Calculated properties

Q: What does B1WC give for CsKRbIrH6 (space group F-43m, cubic)?
A: The computed energy band gap is 4.42 eV.

Q: What does r2SCAN meta-GGA give for Ag3NbS2TeSe (space group Cm, monoclinic) (biaxial ε∥ = -1%, (001) plane)?
A: The elastic strain energy is 1.072 meV atom⁻¹ and the mean in-plane stress σ∥ (positive = tensile) is -0.601 GPa.

Q: What does GGA-PBEsol give for CrGe2 (space group P6222) (remark: doubtful: the gap is so narrow that the bands may be inverted)?
A: The me* is 0.99 m_e.

Q: What does GGA-PBEsol give for Y2LaInO (space group P4/mmm, tetragonal)?
A: The lowest zone-center optical phonon frequency (negative if imaginary) is 82.59 cm-1, the ρph(300 K) in the ab plane is 25.82 μΩ-cm, the electron-phonon coupling parameter is 0.367 and the electronic MFP λe (T = 300 K) is 6.481 nm.

Q: What does r2SCAN meta-GGA give for TiPdGeSi (space group Pmn21)?
A: The average DOS within approximately ±0.2 eV of the Fermi level is 0.444 states/eV per atom, the modulus of rigidity (Hill average) is 57.57 GPa, the modulus of elasticity (Hill average) is 150.8 GPa, the VRH Poisson's ratio is 0.310, the speed of sound (longitudinal, polycrystalline) is 5.627 km s⁻¹ and the polycrystalline transverse sound velocity is 2.952 km s⁻¹.

Task: estimate the PET-OMat-S+D3(BJ) (machine-learned potential) result for antiperovskite Ca3SnO (space group Pm-3m, cubic) (biaxial ε∥ = +0.75%, (110) plane).
Answer: lowest zone-center optical phonon frequency (negative if imaginary) 114.2 cm-1

Q: What does optPBE-vdW give for Mg2Al3InO8 (space group Cm, monoclinic)?
A: The ΔEf is -2.82 eV/atom.

Q: What does GGA-PBEsol give for Ba2ScSbO6 (space group Fm-3m)?
A: The lowest zone-center optical phonon frequency (negative if imaginary) is 102.1 cm-1, the average ε∞ is 4.610, the n∞ (orientational average) is 2.147 and the double refraction (ne − no) is 0.000.

Task: estimate the r2SCAN meta-GGA result for B1 AlN (biaxial ε∥ = -3.6%, (001) plane).
Answer: computed energy band gap 5.49 eV
When unstrained AlN (2H, P63mc) is measured, the band gap is 6.2 eV (direct).

Task: estimate the GGA-PBEsol result for W4CuAl3 (space group P3m1).
Answer: average DOS within approximately ±0.2 eV of the Fermi level 0.604 states/eV per atom

Task: estimate the WC result for BaSrTiSeS3 (space group P21) (remark: doubtful: it includes the strain energy of another functional's geometry).
Answer: ΔEf -1.79 eV/atom

Q: What does SevenNet-l3i5 (machine-learned potential) give for NiZnAs (space group P4/nmm, tetragonal)?
A: The lowest zone-center optical phonon frequency (negative if imaginary) is 38.69 cm-1.